Simulation summary

LaCr$_{6}$S$_{8}$ in R$\bar{3}$, no. 148
functional: EV93
DOS within ~0.4 eV of E$_{F}$: 0.535 states/eV per atom

HfTi2SiO8 in Cmm2, Fe substituting for Ti (site 2 of 2), 1 in 4
functional: PBEsol
remark: doubtful: the moment doesn't fit the electron count, so bands are partly filled on this k-mesh
total magnetization of the cell: 3.5 μ_B
maximum local spin moment: 2.628 μ_B

Ti$_{4}$Si$_{2}$CdSb$_{5}$ in C2, no. 5, dopants on nearby sites
functional: TM
remark: doubtful: it includes the strain energy of another functional's geometry
pair binding energy (negative = bound): 0.319 eV

kappa-phase Zr$_{9}$Mo$_{4}$O$_{3}$, substitutional N impurity at the O site (N$_{O}$), 1 out of 6
functional: HISS
DOS within ~0.4 eV of E$_{F}$: 0.431 states/eV per atom